RhPt [R-3m], (11-20) surface, 9.7 Å film
functional: DFT-PBE
mean distance to the nearest neighbour: 2.673 Å
distance between the film's outermost nuclei: 8.124 Å
shortest distance between two atoms: 2.635 Å

Sc2GaN3 [Cmc21]
functional: DFT-PBEsol
energy of formation: -1.4 eV/atom

hexagonal Rb3Sb [P63/mmc]
functional: DFT-PBEsol
volume: 48 Å³/atom

(11-20)-oriented δ-WN surface, film thickness 5.7 Å
functional: DFT-PBE
mean distance to the nearest neighbour: 2.106 Å
distance between the film's outermost nuclei: 4.134 Å
shortest distance between two atoms: 2.087 Å